{"formula": "TlAgLu2", "sg": "Fm-3m", "case": "at 4.5 GPa", "xc": "optB88-vdW", "atomic volume [Å3/atom]": 22.7}